Simulation summary

Formula  System  Method  Remark  Mean d(M–O_2c) on the higher-E_vac face [Å]  Mean Bader charge on O atoms coordinated to 2 cations on the higher-vacuum-level face [e]  Mean d(M–O_3c) on the higher-E_vac face [Å]  Mean Bader charge on O atoms coordinated to 3 cations on the higher-vacuum-level face [e]
substrate-free Hf0.5Zr0.5O2 film 8 cation layers thick, cut parallel to the (110) plane of the monoclinic P21/c crystal  plane-by-plane Hf/Zr ordering, uncovered surfaces  r2SCAN+rVV10  not checked against measurements  1.98  -1.25  2.11  -1.31